Calculated properties

We ran r²SCAN on Sc$_{2}$Ni$_{2}$Zn (space group Immm) and found that its shear modulus μ is 45 GPa and its modulus of elasticity in tension is 119 GPa. When Ba$_{4}$Mg (space group I4/mmm) is calculated with r2SCAN+rVV10, the shear modulus μ is 7 GPa and the modulus of elasticity in tension is 17 GPa. When Ca$_{3}$Pd$_{4}$Ge$_{4}$ (space group Immm) is calculated with r²SCAN, the shear modulus μ is 31 GPa and the modulus of elasticity in tension is 82 GPa. When MgTeO$_{3}$ (magnesium tellurite) (space group Pbca) is calculated with r²SCAN, the shear modulus μ is 32 GPa and the modulus of elasticity in tension is 80 GPa. When Na2Y2O(BO3)2 (space group P21/c) is calculated with r²SCAN, the shear modulus μ is 50 GPa and the modulus of elasticity in tension is 130 GPa. When Sc$_{7}$Al$_{3}$ (space group Immm) is calculated with r²SCAN, the shear modulus μ is 44 GPa and the modulus of elasticity in tension is 109 GPa. When MnNi$_{5}$As (space group P4/mmm) is calculated with r²SCAN, the shear modulus μ is 74 GPa and the modulus of elasticity in tension is 195 GPa. We ran r2SCAN+rVV10 on Cs$_{2}$Bi$_{2}$ZnS$_{5}$ (space group Pnma) and found that its shear modulus μ is 19 GPa and its modulus of elasticity in tension is 48 GPa. When Ba3In3N5 (space group C2/c) is calculated with r²SCAN, the shear modulus μ is 26 GPa and the modulus of elasticity in tension is 69 GPa. When K$_{2}$MnV$_{4}$O$_{12}$ (space group P2$_{1}$/c) is calculated with r2SCAN+U, the shear modulus μ is 20 GPa and the modulus of elasticity in tension is 49 GPa. We ran r²SCAN on Sc$_{3}$NiC$_{4}$ (space group Immm) and found that its shear modulus μ is 132 GPa and its modulus of elasticity in tension is 320 GPa. We ran r²SCAN on FeCo$_{4}$Ga (space group P3m1) and found that its shear modulus μ is 96 GPa and its modulus of elasticity in tension is 246 GPa. We ran r2SCAN+U on MnCr$_{2}$O$_{8}$ (space group P$\bar{1}$) and found that its shear modulus μ is 18 GPa and its modulus of elasticity in tension is 43 GPa. We ran r²SCAN on Co$_{2}$ZnSi (space group Fm$\bar{3}$m) and found that its shear modulus μ is 100 GPa and its modulus of elasticity in tension is 260 GPa. When BaGaBi$_{2}$ (space group C2/c) is calculated with r²SCAN, the shear modulus μ is 14 GPa and the modulus of elasticity in tension is 37 GPa. We ran r²SCAN on Sc$_{4}$GeSe$_{3}$ (space group I4/mmm) and found that its shear modulus μ is 56 GPa and its modulus of elasticity in tension is 137 GPa.